DFT results

When one He atom in Si32C16O48H32 model of organosilicate glass (SiCOH) in which one bridge in four is CH2 (site of lowest insertion energy in one supercell, nearest atom of the unperturbed glass 2.93 Å from its center, tightest contact He–H 2.93 Å) is calculated with PBE0-D3(BJ) on r2SCAN+rVV10 geometries (remark: not checked against measurements; the glass is a bond-switching model), the solution energy (from the free gas, negative if bound) is -0.05 eV.
When the gas-phase dissociative ionization e⁻ + HfEt → Hf + C2H5⁺ + 2 e⁻ is calculated with B2GP-PLYP-D3(BJ)//ωB97X-D3(BJ) (remark: not checked against measurements; an atom's spin-orbit lowering may be too small), the thermochemical threshold energy at 0 K is 10.82 eV.
We ran B2GP-PLYP-D3(BJ)//ωB97X-D3(BJ) on electron-impact dissociative attachment of GaH2(OH2) gas forming GaH(OH2) and H⁻ (remark: not checked against measurements) and found that its thermochemical threshold energy at 0 K is 1.24 eV.
We ran PBEsol ΔSCF on r2SCAN+rVV10 geometries on a surface N atom (bonded to 2 H, and to O of the adsorbate; donating an H bond to N; 0.5 Å above the adsorbate-free surface's top heavy atom) beside reacted atomic O (turned into H2NO (with NH2 from the slab, on Si)) on β-Si3N4(10-10) surface with 4.5 NH2 and 4.5 NH groups per nm² (0.76 nm⁻² coverage) (remark: its lab check passed, but had no case like this; other products may be lower; less sure, as electrons probably drifted into a level that the hole pulls down) and found that its core-level N 1s binding energy (from the vacuum level of the adsorbate-free surface, calibrated to one measured line) is 404.71 eV and its core-level N 1s binding-energy shift (relative to the substrate's own line) is 3.24 eV.
We ran r2SCAN+rVV10 on a surface W atom (bonded to 10 W, and to F of the adsorbate; level with the adsorbate-free surface's top heavy atom; one of 4 alike) beside reacted XeF2 (split into Xe (on W) and 2 × F (on W)) on bare W(110) (coverage 0.88 per nm²) (remark: other products may be lower) and found that its shortest bond length W-W is 2.67 Å, its longest bond length W-W is 3.33 Å and its bond length W-F (to the adsorbate) is 2.12 Å.
When free-standing 1T-HfS2 monolayer with Re at the Hf site is calculated with DFT-HSE06 (remark: the defect holds the carrier little better than the perfect sheet does; a charge is only barely stable; such values missed their lab check), the transition level above valence band (+2/+1) is -0.25 eV, the transition level below conduction band (+2/+1) is 2.43 eV and the transition level relative to the vacuum level (+2/+1) is -7.31 eV.
We ran HSE06 on r2SCAN geometries on an O vacancy holding one H (charge 0; as H on metal; the missing O was bonded to 3 In and 1 Ga; nearest metals Ga at 1.9 Å, In at 2.6 Å, In at 2.6 Å, In at 3.2 Å and Ga at 3.2 Å) in reduced-density amorphous InGaZnO4 (ρ = 5.53 g cm⁻³) (remark: not checked against measurements; a learned potential made the glass; this form is never the stable one in HSE06) and found that its standard deviation of the whole ESR pattern from In, Ga and H hyperfine splittings is 497.2 mT, its standard deviation of the whole ESR pattern from In, Ga and H hyperfine splittings (without the nucleus that adds most) is 4.4 mT and its participation ratio of the spin (as a share of a cell of about 170 atoms) is 0.034.
When a single Co adatom on one pseudomorphic layer of Cu grown on Ru(0001) is calculated with r2SCAN+rVV10 (remark: not checked against measurements; a lower route may have been missed; the added element's arrangement is assumed), the barrier for exchange with a surface atom is 0.375 eV.
When one H2 molecule in PSG with a 1:8 P:Si atomic ratio (modeled as Si32P4O74) is calculated with transition-state theory on PBE0-D3(BJ) on r2SCAN+rVV10 geometries (remark: not checked against measurements; the glass is a bond-switching model; uncertain by an order of magnitude or more; a real film may be far more permeable), the log10 of the permeability in mol/(m s Pa) (dilute gas, 25 °C, median over 5 cells) is -20.3, the log10 of the permeability in mol/(m s Pa) (dilute gas, 200 °C, median over 5 cells) is -17.7, the log10 of the permeability in mol/(m s Pa) (dilute gas, 400 °C, median over 5 cells) is -16.3 and the log10 of the permeability in mol/(m s Pa) (dilute gas, 900 °C, median over 5 cells) is -14.8.
We ran DFT-PBEsol on TiO2 (anatase, 16 f.u.) with Ca on 1 of the Ti sites and F on 2 of the O sites (most stable configuration found, cell and ions fully relaxed, P-4m2 symmetry, ideal anatase axes (a ≤ b)) (remark: the same calculation in r2SCAN+rVV10 missed its lab check) and found that its soft-mode frequency along a is 160 cm-1, its soft-mode frequency along b is 160 cm-1, its soft-mode frequency along c is 257 cm-1, its soft-mode share of the ionic permittivity along a is 0.10, its soft-mode share of the ionic permittivity along b is 0.10 and its soft-mode share of the ionic permittivity along c is 0.11.
We ran DFT-HSE06 on an N atom (bonded to 3 Si at 1.74 to 1.76 Å; 5.9 Å from the defect's centre; 0.8 Å into the amorphous Si3N4 from the interface) at a Si vacancy with added 2 H (charge -1; spin moment 1 μB; 4.3 Å into the Si from the interface) in a stack of Si3N4-on-silicon system with (001) substrate orientation (remark: one small model of the interface) and found that its intrinsic-atomic-orbital (IAO) charge of N (ground state) is -1.12 e.
We ran transition-state theory on RPBE with r2SCAN+rVV10's prefactor on a single Ir adatom on bare WC(0001), ending in W (remark: the same calculation in r2SCAN+rVV10 missed its lab check on barriers) and found that its rate per path of hopping in the easiest direction (25 °C) is 0.18 s⁻¹, its rate per path of hopping in the easiest direction (100 °C) is 78 s⁻¹, its rate per path of hopping in the easiest direction (250 °C) is 81000 s⁻¹ and its rate per path of hopping in the easiest direction (400 °C) is 3.8e+06 s⁻¹.
We ran r2SCAN + Boltzmann transport with a constant mean free path on NiCuSb2 (P-3m1) (r2SCAN structure) (remark: not checked against measurements) and found that its transverse orbital magnetoresistance Δρ/ρ (averaged over three axes, with field times mean free path at 100 T nm) is 1.2 %, its transverse orbital magnetoresistance Δρ/ρ (averaged over three axes, with field times mean free path at 1000 T nm) is 34 %, its longitudinal orbital magnetoresistance Δρ/ρ (averaged over three axes, with field times mean free path at 100 T nm) is 0.73 % and its longitudinal orbital magnetoresistance Δρ/ρ (averaged over three axes, with field times mean free path at 1000 T nm) is 20 %.
When the Σ3 (110)/(114)[1-10] asymmetric tilt grain boundary in fluorite NiSi2 is calculated with r2SCAN + Landauer transport (remark: this method missed its lab check on pure metals' clean boundaries), the specific resistance is 3.36 fΩ m², the mean electron reflection probability (incident from the (110) grain) is 64.4 %, the mean electron reflection probability (incident from the (114) grain) is 64.1 % and the Landauer conductance per area is 0.1914 ×10¹⁵ S/m².
We ran RPBE//r2SCAN+rVV10 on the etch step F2(g) → F (on a further Si) + F (on its neighbour Si and the site's own Si), with the surface's Si-Si (the named bond) parted (the first reaction of F2 near the Si-Si back bond of (*Si)2(*SiF)SiF) on Si(100)-(2×1), with one F on each dimer atom (1.18 nm² cell) (remark: not checked against measurements) and found that its adsorption energy before reaction (negative if bound) is 0.18 eV and its reaction energy (from the separated reactants to the product) is -4.87 eV.
We ran r2SCAN+rVV10 on Co/Al(111) (single adatom, B step, triangular microfacet) (remark: this method missed its lab check on barriers; the adatom is metastable, as it's lower once it enters or rearranges the surface; it may sink or react before it hops; a lower route may have been missed) and found that its hopping barrier along the step's foot is 0.584 eV.
We ran scalar-relativistic LDA on the Mo + Hf system (two neutral atoms in free space) (lowest-lying state found, unrestricted orbitals) (remark: unlike r2SCAN's) and found that its net number of unpaired spins (1.6 Å apart) is 0.00.
We ran rev-vdW-DF2 on *HCOOH → *COOH + *H on Ir(111) predosed with fluorine to 11.6 atoms nm⁻² (surface cell area 1.03 nm²) (remark: this method missed its lab check on clean surfaces' barriers; any barrier to entering the layer is left out) and found that its energy of the transition state relative to the gas-phase reactant is -0.89 eV.
We ran HSE06 on r2SCAN geometries on β-phase Ga2O3 (C2/m) at a doping level of 3.2×10²¹ cm⁻³ (Hf substituting for 8.33% of the Ga atoms) (neutral impurity under periodic boundary conditions, site surrounded by 6 O, cell held at the undoped r2SCAN lattice, without spin-orbit coupling) (remark: not checked against measurements) and found that its Fermi level above the conduction band edge (undoped host with as many electrons in rigid bands) is 1.933 eV and its density of states at the Fermi level (undoped host with as many electrons in rigid bands) is 3.4e+21 per eV per cm³.
When the junction with 4 monolayers of bcc Nb(110) between two fcc Ir(111) electrodes (films in order from the bottom, supercell of 6/5/6 surface cells, strained ≤ 0.8% to match, close-packed rows of each film at 19° then 19° to those of the film below, no misorientation between the two leads) is calculated with RPBE (remark: the same calculation in r2SCAN missed its lab check; an idealized interface), the work of adhesion (between the Nb and the upper Ir) is 4.52 J/m².
When the gas-phase dissociative ionization e⁻ + InMe2(OPh) → InMe(OPh) + CH3⁺ + 2 e⁻ is calculated with B2GP-PLYP-D3(BJ)//ωB97X-D3(BJ) (remark: not checked against measurements), the thermochemical threshold energy at 0 K is 12.38 eV.
When (Li, Al)-codoped w-ZnO with Li on 25% and Al on 25% of cation sites (unstressed, disorder represented by a single Zn24Li12Al12O48 quasirandom cell) is calculated with r2SCAN+rVV10 (remark: not checked against measurements), the lattice constant a is 3.157 Å and the lattice constant c is 5.032 Å.
We ran DFT-HSE06 on a Zn atom (bonded to 5 O at 1.91 to 2.20 Å; 1.2 Å into the amorphous InGaZnO4 from the interface) in a stack of atomistic model 2 of the all-amorphous SiO2-on-InGaZnO4 stack (remark: one small model of the interface) and found that its intrinsic-atomic-orbital (IAO) charge of Zn (ground state) is 1.54 e.
When the water-induced splitting of the Si–N linkage of Si(NH2)(OH)2-NH2 (a molecular model of silicon nitride) in aqueous media (3 additional explicit water molecules, pure water, associative mechanism) is calculated with ωB97M-V/C-PCM//B3LYP-D4 (remark: this method missed its lab check), the Gibbs energy of the fourth transition state relative to the separated reactants (Si-N breaks, 25 °C) is 1.0 kJ/mol and the Gibbs energy of the product complex relative to the separated reactants (25 °C) is -38.9 kJ/mol.
We ran DFT-r2SCAN on a freestanding 1.69 nm (111) film of PtAl (P213) (thickness: 24 atomic layers, surfaces: nonequivalent, top termination: Pt, cut 0.87 Å above the next Al layer, temperature: 300 K, current direction: [1-21]) (remark: not checked against measurements) and found that its ballistic conductance per width is 4.21 G₀/nm, its ballistic conductance per cross-sectional area is 0.193 ×10¹⁵ S/m², its ratio to the bulk's ballistic conductance per area is 0.963 and its ratio to the bulk's conductivity (at the same constant relaxation time) is 0.505.
We ran HISS on O interstitial in an amorphous In-Ga mixed oxide (In:Ga = 2:1 by moles of metal) (at a site where it rests at charge 0 as a peroxide ion, with O bonded to In at 2.14 Å, In at 2.15 Å, and O bonded to In at 2.27 Å, In at 2.28 Å, In at 2.63 Å, Fermi level at the conduction band minimum, against ½O2) (remark: a learned potential made the glass; not checked against measurements, and a related check on crystals missed; a single hole may be bound too weakly; one site in one model; a lower form of another sort isn't counted) and found that its formation energy (charge -1) is 0.34 eV.
We ran r2SCAN+rVV10 on a shorted capacitor of polar (Pca21) Hf0.5Zr0.5O2 (111) between Rh(111) electrodes (6 cation planes thick, ordered alloy, fcc Rh strained to fit the film, abrupt single-domain model, polarization counted from cubic fluorite, polarized from bottom to top, with one O vacancy in the outermost layer at the top interface, one per 45 Å², neutral cell) (remark: not checked against measurements) and found that its vacancy formation energy (relative to O2 at 0 K, uncorrected) is 3.64 eV, its number of electrons that the defect gives the bottom electrode's own atoms (Bader) is 0.01 and its number of electrons that the defect gives the top electrode's own atoms (Bader) is 0.82.
We ran DFT-PBEsol on Y-doped wurtzite Al0.83Sc0.17N with Y on 2.08% of cation sites (unstressed, one Al39Sc8YN48 SQS, uniform polarity inversion across the flat-layer hexagonal state) (remark: not checked against measurements) and found that its switching barrier is 116.9 meV per formula unit and its energy of the reversed state relative to the start, with the dopants left in place is 1.2 meV per formula unit.
We ran ωB97M-V/SMD//B3LYP-D4 on OH⁻ attack on the phosphosilicate glass (PSG) model cluster PO(OH)2-OSi(OH)3 in water with rupture of the P–O bond (3 additional explicit water molecules, 1 M etchant, direct pathway without adduct formation) (remark: this method missed its lab check) and found that its Gibbs energy barrier at 25 °C (largest rise from the reactants or any minimum reached first) is 125.9 kJ/mol, its log10 of the Eyring rate per bond in s⁻¹ (25 °C, 1 mol/L of etchant) is -9.3 and its log10 of the second-order Eyring rate constant per bond in L mol⁻¹ s⁻¹ (25 °C, dilute limit) is 7.3.
We ran ωB97M-V with measured sublimation enthalpies and rev-vdW-DF2's formation energy of the solid on the reaction 2 Ni(tmeda)Cl2(g) + 8 SiHCl3(g) → Ni2Si(s) + 2 tmeda(g) + 7 SiCl4(g) + 4 H2(g) (tmeda: tetramethylethylenediamine) (remark: this method missed its lab check) and found that its reaction enthalpy at 298 K is -2.39 eV.
We ran r2SCAN+rVV10 on GeCl2 on an otherwise clean Cu(111) surface (not dissociated, surface concentration 1.14E14 cm-2) (remark: this method missed its lab check; at best metastable, as a reacted form is lower in r2SCAN+rVV10) and found that its adsorption energy (negative if bound) is -1.88 eV.
We ran r2SCAN+rVV10 on the reaction O-MoF5* + H2O → O-MoF4(OH)* + HF (co-reactant's ligand exchange; following O-H* + MoF6 → O-MoF5* + HF; the grafted Mo is bonded to one O of the surface) on α-Al2O3(0001), hydroxylated, 15.3 bridging OH groups/nm² (1.37 nm² surface cell) (remark: not checked against measurements; other bonds change too) and found that its reaction energy (from the separated reactants to the separated products) is -0.46 eV and its desorption energy of the gaseous product is 0.20 eV.